Within ωB97M-V/SMD//B3LYP-D4, the aqueous cleavage of the Si-N bond of Si(NHSiH3)(NH2)2-NHSiH3 (a cluster model of silicon nitride) by H3PO4 with H3O⁺ (3 further explicit waters, etchant at 1 mol/L, its parts already together, associative path) (remark: this method missed its lab check) is found to have a Gibbs free energy of the reactant complex relative to the separated reactants at 25 °C of -21.8 kJ/mol, a free energy of the Si–O bond-forming transition state TS1 relative to the isolated reactants at 25 °C of -12.2 kJ/mol, a relative free energy ΔG of the adduct IM1 at 25 °C (separated reactants taken as zero) of -80.9 kJ/mol, a ΔG‡(TS2, H transfer) measured from the separated reactants at 25 °C of -49.5 kJ/mol, a ΔG(separated reactants → adduct Int2) at 25 °C of -64.3 kJ/mol and a ΔG‡ for H transfer via TS3 measured from the separated reactants at 25 °C of -43.1 kJ/mol.
wurtzite GaN with 16.7% Ca and 16.7% Si on the cation sublattice ((0001) film, ε_xx = ε_yy = 0%, single SQS cell (Ga32Ca8Si8N48)) was studied in r2SCAN+rVV10 (remark: not checked against measurements), where its piezoelectric coupling coefficient k_t^2 equals 1.8 %.